Calculated properties

PET-OMat-S+D3(BJ) (machine-learned potential) run on BiSbSeTe2 in R3m, +1.2% biaxial strain in the (0001) plane (remark: without LO-TO splitting) finished: top optical phonon = 168 cm-1